First-principles data

Ne in No. 225 was studied in r2SCAN+rVV10 shifted to the HSE06 gap, where its direct absorption edge (α = 10 μm⁻¹) equals 15.26 eV, its absorption coefficient at 589 nm from direct transitions equals 0.00 per μm and its ideal PCE at 0.5 μm absorber thickness (direct transitions only) equals 0.0 %.
Within r2SCAN, intermetallic HfNbSn in No. 139 is found to have a G of 40.0 GPa, an elastic modulus of 109 GPa, a ν of 0.37, a density ρ of 10.3 g/cm3, a K of 134 GPa and an elastic anisotropy (universal index) of 7.6.
Within r2SCAN shifted to the HSE06 gap, AlAgSeS in No. 24 is found to have an a-axis refractive index at 589 nm of 2.47, a refractive index n along [010] at λ = 589 nm of 2.50 and an index of refraction along c at a wavelength of 589 nm of 2.44.
Within r2SCAN+rVV10 shifted to the HSE06 gap, Cs2LiGaAs2 (cesium lithium gallium arsenide) in No. 72 is found to have a n(0) of 2.69, an electronic dielectric constant of 7.26, a real part of the complex refractive index at 589 nm of 3.19, an optical anisotropy Δn in the long-wavelength limit of 0.213, a birefringence at a wavelength of 589 nm of 0.467 and a direct absorption edge (α = 1 μm⁻¹) of 2.09 eV.